According to WC, Ti2ZrAl6 (P6/mmm) has a density of electronic states g(E) within roughly 0.2 eV on either side of the Fermi level of 0.774 states/eV per atom.